Simulation summary

| formula | symmetry | system | method | remark | result |
|---|---|---|---|---|---|
| C16H8F6O6S2 | #2 | at 1.5 GPa | RS-DDH | - | calculated E_g 4.06 eV |
| Ni2AgCu2Al5 | #12 | +1.2% biaxial strain in the (010) plane | r2SCAN | doubtful | E(ε) − E(0) 3.017 meV/atom |
| copper aluminate | #227 | -1% uniaxial strain along [111] | r2SCAN | - | net magnetic moment μ 0.14 μB/atom |
| Rh5Cu2 | Immm | -1.2% uniaxial strain along [001] | PBEsol | - | E(ε) − E(0) 1.867 meV/atom; applied uniaxial stress (σ > 0 for tension) -3.766 GPa |